Computed values

Task: estimate the PW91 result for a free-standing 2D crystal of AsSbSeTe₂ (R3m, #160) (1 monolayer) (remark: doubtful).
Answer: valence band maximum below the vacuum level 4.8 eV